Calculated properties

With ωB97X-D3(BJ), we obtain for gaseous Ir(thd)(CO)2⁻ (doublet, anion of: dicarbonyl(2,2,6,6-tetramethyl-3,5-heptanedionato)iridium) a Hirshfeld charge on Ir of 0.12 e, a Hirshfeld charge on the 2,2,6,6-tetramethyl-3,5-heptanedionato ligand of -0.88 e, a Hirshfeld partial charge on each coordinated CO of -0.12 e, a spin population (Hirshfeld) of the iridium atom of 0.02, a Hirshfeld spin population on the 2,2,6,6-tetramethyl-3,5-heptanedionato ligand of 0.96 and a spin population of each coordinated CO from Hirshfeld analysis of 0.01.
Calculations on the gas-phase dissociative ionization e⁻ + ZnMe(CH2Ph) → ZnMe + CH2Ph⁺ + 2 e⁻ with r²SCAN-D4//ωB97X-D3(BJ) (remark: not checked against measurements) yield a thermodynamic energy threshold E_thr at 0 K of 9.73 eV.